DFT results

| Compound | Symmetry | Case | Method | Remark | Formation energy [eV] |
|---|---|---|---|---|---|
| trigonal HfLiYZr | #156 | neutral Li self-interstitial, relative to the pure elements, supercell of 36 atoms | PBE | doubtful: it includes the strain energy of another functional's geometry | -0.3 |
| chalcopyrite As2GeZn | - | neutral vacant Zn site, relative to the pure elements, supercell of 32 atoms | PBEsol | - | 1.9 |